Relaxed structures from a DFT study of N on Te's site at the Te core of the 30° Shockley partial in CdTe (F-43m)

They can include metastable forms and reference structures, such as a clean host or a free molecule. Learned potentials proposed many of the starting structures, and made any amorphous part.

The defect in the dipole's cell (Cd288NTe287, charge +1), relaxed in r2SCAN:
576
Lattice="24.8616 -22.7179 1.0841 23.4425 22.7179 -1.3517 0 0 18.5481" pbc="T T T"
Cd 33.16 11.91 -0.674
Te 30.512 10.895 -0.554
Cd 17.087 11.778 -0.553
Te 17.131 14.637 -0.551
Te 19.821 7.076 -0.491
Te 27.883 7.09 -0.459
Cd 22.5 8.017 -0.451
Cd 30.539 8.07 -0.532
Te 22.482 10.856 -0.488
Cd 25.16 11.813 -0.487
Te 25.176 14.647 -0.458
Cd 19.828 15.57 -0.471
Cd 27.848 15.632 -0.503
Cd 27.954 4.26 -0.365
Te 19.904 18.419 -0.384
Te 27.898 18.457 -0.418
Cd 22.608 19.385 -0.365
Cd 33.458 0.512 -0.152
Cd 31.087 -3.353 0.093
Te 36.616 -4.199 0.195
Cd 36.594 -7.083 0.315
Cd 14.985 -3.325 0.275
Cd 12.389 -7.088 0.591
Cd 39.331 -3.38 0.604
Te 9.699 -7.987 0.702
Te 12.353 -4.279 0.659
Te 47.667 -0.49 0.839
Cd 7.131 -3.251 0.851
Te 39.586 -0.502 0.917
Te 7.283 -0.424 0.88
Cd 45.008 0.457 0.913
Cd 4.623 0.45 1.063
Te 4.886 3.298 1.341
Cd 7.596 4.234 1.267
Cd 39.954 4.366 1.323
Te 7.652 7.09 1.448
Te 39.928 7.169 1.401
Cd 37.22 0.759 1.562
Te 13.092 3.239 1.601
Te 37.246 3.515 1.64
Cd 10.343 8.012 1.556
Cd 34.523 8.144 1.627
Te 34.509 10.959 1.638
Cd 13.062 11.813 1.635
Te 15.76 7.056 1.728
Cd 15.765 4.199 1.775
Te 31.889 7.118 1.786
Cd 18.442 7.998 1.814
Te 18.446 10.849 1.771
Te 26.505 10.87 1.831
Cd 21.131 11.789 1.828
Cd 29.172 11.842 1.771
Te 29.179 14.67 1.807
Cd 13.387 0.392 1.886
Te 21.276 3.304 1.929
Cd 31.924 4.296 1.868
Te 23.862 7.084 1.873
Cd 26.532 8.038 1.859
Te 21.163 14.635 1.851
Cd 23.849 15.591 1.865
Cd 26.611 19.395 1.92
Te 29.296 3.29 1.964
Cd 23.944 4.249 1.962
Te 23.917 18.431 1.956
Te 18.891 -0.493 2.111
Cd 21.531 0.476 2.112
Te 26.843 -0.497 2.17
Te 34.848 -0.5 2.18
Cd 29.498 0.462 2.16
Cd 24.436 -18.465 2.438
Te 24.364 -4.263 2.357
Te 32.484 -4.267 2.428
Cd 19.005 -3.319 2.392
Cd 27.039 -3.333 2.356
Te 21.742 -19.428 2.516
Te 24.485 -15.624 2.529
Cd 27.181 -14.696 2.492
Te 27.183 -11.844 2.519
Te 21.776 -8.035 2.525
Te 29.846 -8.044 2.489
Cd 24.453 -7.102 2.47
Cd 32.533 -7.131 2.546
Cd 35.176 -3.369 2.478
Cd 19.177 -14.628 2.624
Te 35.24 -11.845 2.623
Cd 21.824 -10.869 2.562
Cd 29.864 -10.896 2.55
Te 37.944 -8.035 2.649
Cd 16.419 -7.128 2.645
Te 16.372 -4.311 2.555
Te 19.143 -11.806 2.666
Cd 13.76 -10.879 2.831
Cd 40.645 -7.143 2.847
Te 13.75 -8.063 2.872
Te 40.703 -4.278 2.922
Cd 43.423 -3.361 3.013
Cd 11.092 -3.291 3.015
Cd 8.402 -7.061 3.058
Te 8.419 -4.235 3.167
Te 43.614 -0.512 3.213
Cd 40.998 0.509 3.234
Cd 8.571 0.587 3.193
Te 3.329 -0.482 3.417
Te 11.164 -0.48 3.399
Cd 0.669 0.467 3.464
Te 41.192 3.314 3.625
Te 8.927 3.371 3.659
Cd 38.585 8.095 3.734
Cd 11.663 4.228 3.836
Te 11.693 7.079 3.895
Te 35.888 7.219 3.936
Cd 35.846 4.421 3.971
Cd 14.386 7.993 4.027
Te 14.403 10.856 3.967
Cd 33.165 11.879 3.98
Te 17.219 3.311 4.117
Te 19.819 7.089 4.145
Cd 30.532 8.063 4.109
Te 30.51 10.889 4.089
Cd 17.091 11.781 4.084
Te 17.123 14.637 4.087
Cd 27.867 15.618 4.143
Te 15.015 -0.572 4.228
Te 33.274 3.319 4.193
Cd 19.895 4.253 4.223
Te 27.877 7.083 4.182
Cd 22.502 8.022 4.186
Te 22.484 10.861 4.15
Cd 25.163 11.816 4.152
Te 25.187 14.653 4.181
Cd 19.819 15.565 4.168
Te 27.93 18.454 4.239
Te 25.286 3.29 4.298
Cd 27.942 4.252 4.276
Te 19.881 18.413 4.251
Cd 22.58 19.372 4.273
Cd 17.575 0.51 4.405
Te 22.821 -0.486 4.478
Te 30.852 -0.513 4.496
Cd 25.485 0.459 4.479
Cd 33.467 0.512 4.492
Cd 28.433 -18.464 4.738
Te 20.339 -4.263 4.731
Te 28.409 -4.274 4.686
Cd 31.089 -3.353 4.733
Cd 23.007 -3.32 4.671
Te 25.734 -19.414 4.766
Cd 20.443 -18.446 4.837
Te 28.499 -15.619 4.829
Cd 23.162 -14.664 4.85
Cd 25.84 -10.896 4.835
Te 25.803 -8.051 4.792
Cd 20.424 -7.098 4.844
Cd 28.484 -7.122 4.804
Te 36.618 -4.204 4.832
Te 20.476 -15.615 4.932
Cd 31.199 -14.703 4.866
Te 23.154 -11.826 4.877
Te 31.218 -11.844 4.869
Te 33.912 -8.05 4.875
Cd 15.031 -3.32 4.867
Cd 17.795 -10.868 4.991
Cd 33.909 -10.921 4.952
Te 17.755 -8.042 4.978
Cd 36.593 -7.09 4.955
Te 15.118 -11.809 5.136
Cd 12.411 -7.154 5.21
Cd 39.333 -3.38 5.243
Te 12.426 -4.336 5.278
Te 9.719 -8.016 5.38
Cd 7.164 -3.294 5.539
Te 47.594 -0.501 5.492
Te 39.606 -0.503 5.556
Cd 12.807 0.426 5.602
Cd 44.947 0.464 5.554
Te 7.388 -0.439 5.66
Cd 4.687 0.466 5.738
Te 4.901 3.307 5.983
Cd 7.609 4.229 6.02
Cd 39.956 4.364 5.961
Te 39.927 7.168 6.042
Te 7.669 7.076 6.118
Cd 37.236 0.753 6.199
Te 13.037 3.238 6.15
Te 37.248 3.51 6.273
Cd 10.381 7.952 6.256
Cd 34.521 8.13 6.269
Te 34.51 10.943 6.292
Cd 13.057 11.8 6.28
Cd 15.732 4.167 6.366
Te 15.734 7.028 6.361
Te 31.884 7.109 6.424
Te 18.433 10.83 6.409
Cd 29.178 11.86 6.412
Cd 31.919 4.288 6.505
Te 23.851 7.073 6.511
Cd 18.418 7.977 6.453
Cd 26.522 8.036 6.497
Te 26.51 10.871 6.467
Cd 21.118 11.774 6.467
Te 21.15 14.62 6.486
Te 29.215 14.693 6.452
Cd 23.835 15.578 6.502
Te 21.235 3.29 6.571
Te 29.29 3.283 6.601
Cd 23.912 4.236 6.603
Te 23.893 18.418 6.586
Cd 26.58 19.384 6.562
Te 18.79 -0.516 6.774
Te 26.831 -0.502 6.814
Te 34.861 -0.503 6.819
Cd 21.457 0.463 6.783
Cd 29.487 0.456 6.799
Te 24.365 -4.272 6.993
Cd 27.038 -3.336 6.994
Cd 24.411 -18.456 7.084
Cd 27.166 -14.674 7.147
Te 29.85 -8.061 7.125
Cd 24.451 -7.113 7.109
Te 32.486 -4.273 7.065
Cd 18.982 -3.355 7.052
Cd 35.178 -3.373 7.115
Te 21.722 -19.425 7.154
Te 24.477 -15.617 7.167
Te 27.179 -11.83 7.16
Cd 21.822 -10.872 7.2
Cd 29.872 -10.917 7.188
Te 21.771 -8.038 7.165
Cd 32.534 -7.137 7.181
Te 16.317 -4.268 7.237
Cd 19.177 -14.632 7.26
Te 35.247 -11.892 7.28
Te 19.141 -11.809 7.3
Te 37.941 -8.047 7.29
Cd 16.401 -7.098 7.296
Cd 13.766 -10.904 7.47
Te 13.75 -8.089 7.517
Cd 40.641 -7.15 7.489
Te 40.701 -4.283 7.563
Cd 8.441 -6.999 7.723
Cd 11.31 -3.363 7.695
Cd 43.422 -3.364 7.661
Te 8.549 -4.159 7.837
Te 43.618 -0.517 7.88
Cd 41.002 0.506 7.887
Te 3.269 -0.492 8.008
Te 12.049 -0.58 8.084
Cd 0.62 0.474 8.088
Cd 8.116 0.585 8.187
Te 41.19 3.312 8.266
Te 8.973 3.252 8.358
Cd 38.584 8.096 8.375
Cd 11.761 4.002 8.568
Cd 35.848 4.41 8.606
Te 11.707 6.911 8.569
Te 35.891 7.207 8.574
Te 14.394 10.819 8.607
Cd 33.136 11.863 8.62
Cd 14.361 7.951 8.675
Cd 30.519 8.046 8.745
Te 30.487 10.87 8.729
Cd 17.08 11.765 8.722
Te 17.122 14.625 8.725
Te 17.095 3.292 8.769
Te 33.274 3.314 8.828
Te 19.785 7.04 8.78
Te 27.862 7.072 8.818
Cd 22.469 7.987 8.822
Te 22.466 10.83 8.786
Cd 25.144 11.791 8.785
Te 25.165 14.627 8.813
Cd 19.819 15.561 8.808
Cd 27.839 15.606 8.77
Te 25.271 3.28 8.93
Cd 19.815 4.194 8.862
Cd 27.93 4.242 8.91
Te 19.893 18.412 8.891
Te 27.893 18.43 8.86
Cd 22.596 19.38 8.922
Cd 17.337 0.498 8.956
Te 22.791 -0.498 9.115
Te 30.853 -0.519 9.128
Cd 25.46 0.452 9.116
Cd 33.467 0.507 9.125
Te 28.41 -4.28 9.32
Cd 23.01 -3.33 9.303
Te 25.725 -19.412 9.397
Cd 28.426 -18.463 9.393
Te 25.803 -8.054 9.43
Cd 28.484 -7.127 9.432
Te 20.341 -4.27 9.374
Cd 31.09 -3.359 9.368
Te 14.53 -0.701 9.394
Cd 20.44 -18.447 9.486
Te 28.495 -15.62 9.465
Cd 23.16 -14.666 9.495
Cd 31.2 -14.723 9.536
Te 31.218 -11.862 9.512
Te 23.152 -11.828 9.516
Cd 25.838 -10.899 9.484
Te 33.91 -8.058 9.51
Cd 20.419 -7.108 9.488
Te 36.615 -4.212 9.471
Te 20.474 -15.616 9.571
Cd 17.791 -10.872 9.623
Cd 33.905 -10.926 9.585
Te 17.747 -8.045 9.611
Cd 36.591 -7.098 9.593
Cd 14.946 -3.547 9.626
Te 15.113 -11.808 9.788
Cd 12.379 -7.269 9.863
Cd 39.328 -3.387 9.882
Te 12.342 -4.473 10.045
Te 9.667 -8.039 10.053
Cd 7.135 -3.303 10.174
Te 39.594 -0.509 10.193
Te 47.649 -0.497 10.173
Cd 44.993 0.454 10.211
Cd 4.515 0.427 10.384
Te 7.151 -0.496 10.523
Te 4.884 3.275 10.607
Cd 39.953 4.364 10.601
Cd 7.623 4.115 10.75
Te 39.925 7.167 10.683
Cd 37.227 0.752 10.837
Te 7.671 6.997 10.756
Te 37.246 3.508 10.913
Cd 10.364 7.928 10.869
Cd 34.52 8.119 10.903
Te 34.509 10.93 10.92
Cd 13.052 11.785 10.915
Te 13.104 3.19 10.986
Te 15.751 7.048 11.011
Te 18.441 10.838 11.046
Cd 15.754 4.2 11.128
Cd 31.918 4.283 11.139
Te 23.832 7.053 11.146
Te 31.882 7.104 11.059
Cd 18.437 7.988 11.097
Cd 26.503 8.014 11.136
Te 26.482 10.848 11.107
Cd 21.128 11.782 11.103
Cd 29.148 11.825 11.056
Te 21.163 14.627 11.123
Te 29.144 14.65 11.093
Cd 23.851 15.588 11.142
Te 21.207 3.275 11.195
Te 29.288 3.28 11.233
Cd 23.89 4.214 11.233
Te 23.927 18.425 11.223
Cd 26.619 19.416 11.217
Te 18.62 -0.498 11.347
Te 26.832 -0.507 11.435
Cd 21.328 0.438 11.366
Cd 29.487 0.454 11.429
Te 34.855 -0.506 11.456
Te 24.363 -4.271 11.63
Cd 27.037 -3.341 11.626
Cd 24.425 -18.464 11.733
Cd 24.452 -7.109 11.744
Te 32.486 -4.276 11.701
Cd 18.978 -3.32 11.673
Te 21.733 -19.43 11.793
Te 24.478 -15.624 11.807
Cd 27.175 -14.7 11.803
Te 27.18 -11.848 11.8
Cd 21.82 -10.875 11.839
Cd 29.863 -10.907 11.815
Te 29.847 -8.055 11.758
Te 21.775 -8.041 11.801
Cd 32.533 -7.139 11.816
Cd 35.177 -3.375 11.752
Cd 13.25 0.43 11.778
Cd 19.173 -14.631 11.897
Te 35.243 -11.914 11.903
Te 19.139 -11.809 11.934
Te 37.939 -8.059 11.925
Te 16.356 -4.33 11.925
Te 10.705 -0.6 11.857
Cd 16.399 -7.159 11.954
Cd 13.761 -10.905 12.132
Cd 40.638 -7.156 12.124
Te 13.739 -8.093 12.197
Te 40.7 -4.289 12.199
Cd 43.421 -3.37 12.295
Cd 10.955 -3.302 12.31
Cd 8.343 -7.026 12.393
Te 43.609 -0.52 12.508
Cd 40.995 0.505 12.517
Te 8.286 -4.218 12.574
Te 3.369 -0.477 12.796
Cd 0.714 0.46 12.788
Te 41.19 3.31 12.902
Cd 38.584 8.092 13.019
Te 8.923 3.157 13.084
Cd 11.613 4.103 13.238
Cd 35.848 4.411 13.246
Te 11.695 6.985 13.211
Te 35.89 7.208 13.213
Te 14.398 10.831 13.246
Cd 33.158 11.868 13.25
Cd 8.466 0.23 13.325
Cd 14.369 7.962 13.322
Te 17.198 3.297 13.444
Te 19.816 7.078 13.424
Cd 30.525 8.052 13.38
Te 22.489 10.863 13.424
Te 30.503 10.876 13.362
Cd 17.084 11.769 13.359
Cd 25.166 11.839 13.425
Te 17.124 14.628 13.36
Cd 19.821 15.559 13.441
Cd 27.881 15.716 13.412
Te 33.273 3.315 13.464
Cd 19.878 4.238 13.52
Cd 27.932 4.242 13.542
Te 27.869 7.073 13.451
Cd 22.497 8.022 13.462
Te 25.208 14.676 13.453
Te 19.893 18.408 13.525
Te 28.007 18.542 13.507
Cd 22.599 19.364 13.546
Te 25.272 3.283 13.558
Te 22.767 -0.489 13.683
Cd 25.44 0.451 13.719
Te 30.853 -0.516 13.759
Cd 17.44 0.482 13.763
Cd 33.467 0.509 13.761
Cd 23.001 -3.315 13.936
Te 14.819 -0.543 13.903
Te 25.751 -19.416 14.039
Te 20.335 -4.257 13.994
Te 28.409 -4.276 13.955
Cd 31.089 -3.356 14.002
Cd 28.478 -18.526 14.061
Cd 20.44 -18.449 14.118
Te 28.507 -15.663 14.11
Cd 23.159 -14.668 14.131
Cd 31.191 -14.706 14.128
Te 31.214 -11.847 14.132
Cd 25.838 -10.897 14.113
Te 25.804 -8.053 14.064
Te 33.911 -8.058 14.142
Cd 20.422 -7.093 14.115
Cd 28.483 -7.122 14.068
Te 36.617 -4.209 14.107
Te 20.473 -15.619 14.205
Te 23.154 -11.83 14.152
Cd 33.908 -10.93 14.208
Cd 36.592 -7.095 14.226
Cd 14.945 -3.367 14.21
Cd 17.8 -10.888 14.268
Te 17.765 -8.065 14.263
Te 15.12 -11.812 14.437
Cd 12.373 -7.092 14.502
Cd 39.331 -3.384 14.518
Te 12.316 -4.28 14.583
Te 9.705 -8.034 14.658
Cd 7.128 -2.678 14.831
Te 39.596 -0.506 14.832
Te 47.608 -0.511 14.79
Cd 44.965 0.463 14.839
N 7.217 -0.494 14.94
Cd 5.197 0.304 14.978
Te 4.984 3.21 15.248
Cd 39.955 4.359 15.239
Cd 7.638 4.293 15.349
Te 39.93 7.162 15.321
Te 7.668 7.129 15.384
Cd 37.229 0.752 15.477
Cd 10.377 7.988 15.519
Cd 34.525 8.132 15.541
Te 13.095 3.239 15.564
Te 37.247 3.509 15.552
Te 34.517 10.944 15.559
Cd 13.064 11.811 15.552
Cd 15.77 4.192 15.739
Te 15.756 7.049 15.651
Te 31.888 7.112 15.695
Cd 18.437 7.995 15.735
Te 18.444 10.846 15.683
Te 26.501 10.869 15.739
Cd 21.13 11.788 15.739
Cd 29.166 11.847 15.681
Te 29.164 14.674 15.717
Te 21.266 3.299 15.844
Cd 31.92 4.29 15.775
Te 23.858 7.08 15.784
Cd 26.527 8.036 15.769
Te 21.166 14.634 15.759
Cd 23.853 15.596 15.769
Cd 26.608 19.436 15.799
Te 29.292 3.286 15.867
Cd 23.934 4.244 15.876
Te 23.925 18.433 15.861
Te 18.839 -0.487 16.049
Te 26.828 -0.499 16.047
Cd 13.196 0.404 16.006
Cd 21.491 0.467 16.031
Te 34.854 -0.502 16.093
Cd 29.484 0.458 16.056
Te 24.365 -4.266 16.256
Te 32.484 -4.268 16.336
Cd 18.981 -3.317 16.311
Cd 27.038 -3.331 16.26
Te 21.732 -19.425 16.427
Cd 24.427 -18.465 16.357
Te 24.48 -15.623 16.441
Cd 27.175 -14.688 16.418
Te 27.179 -11.84 16.432
Cd 29.863 -10.902 16.442
Te 21.778 -8.037 16.43
Te 29.846 -8.049 16.393
Cd 24.454 -7.105 16.377
Cd 32.532 -7.131 16.445
Cd 35.175 -3.371 16.386
Cd 19.18 -14.641 16.536
Te 35.25 -11.863 16.544
Cd 21.826 -10.87 16.474
Te 16.343 -4.296 16.501
Te 19.151 -11.82 16.576
Te 37.946 -8.037 16.562
Cd 16.402 -7.115 16.574
Cd 8.334 0.144 16.7
Cd 13.756 -10.853 16.751
Te 13.732 -8.037 16.803
Cd 40.648 -7.145 16.76
Te 40.707 -4.28 16.836
Cd 8.357 -6.987 16.943
Cd 43.431 -3.366 16.93
Cd 11.019 -3.227 16.914
Te 8.34 -4.167 16.998
Te 43.612 -0.518 17.149
Te 3.414 -0.453 17.207
Cd 40.998 0.505 17.158
Cd 0.748 0.458 17.328
Te 10.975 -0.492 17.372
Te 41.196 3.31 17.541
Te 8.908 3.122 17.587
Cd 38.582 8.104 17.645
Cd 11.575 4.081 17.809
Te 11.695 6.981 17.838
Cd 35.846 4.416 17.883
Te 35.89 7.214 17.851
Te 14.401 10.84 17.88
Cd 14.363 7.969 17.951
Te 17.214 3.282 18.061
Te 33.272 3.32 18.102
Cd 19.884 4.234 18.148
Te 25.301 3.295 18.202
Te 14.863 -0.55 18.276
Te 22.86 -0.488 18.352
Te 30.843 -0.513 18.395
Cd 17.475 0.455 18.368
Cd 25.516 0.464 18.373
Cd 28.472 -18.523 18.609
Te 20.353 -4.265 18.625
Te 28.406 -4.272 18.593
Cd 23.016 -3.321 18.572
Te 25.751 -19.42 18.662
Te 28.503 -15.657 18.723
Te 25.803 -8.047 18.702
Cd 28.484 -7.12 18.707
Cd 20.446 -18.449 18.757
Te 20.478 -15.618 18.849
Cd 23.164 -14.665 18.765
Cd 31.171 -14.664 18.775
Te 23.157 -11.826 18.79
Te 31.207 -11.813 18.776
Cd 25.842 -10.892 18.751
Cd 33.9 -10.894 18.843
Te 33.909 -8.029 18.779
Cd 20.43 -7.097 18.75
Cd 17.8 -10.883 18.897
Te 17.768 -8.06 18.875
Te 15.116 -11.799 19.05
